Simulation summary

InGaZnO₄ (amorphous), O atom (bonded to 1 In and 3 Zn; 3.18 Å from the defect) at interstitial H (charge +1; as a hydroxyl; nearest metals Ga at 2.5 Å, Zn at 2.5 Å, Zn at 2.7 Å, Ga at 2.8 Å and Ga at 3.0 Å) / r2SCAN meta-GGA (remark: such values missed their lab check; a learned potential made the glass; includes a lasting rearrangement of the glass) / nuclear quadrupole coupling constant C_Q of ¹⁷O: -1.34 MHz / η (EFG): 0.76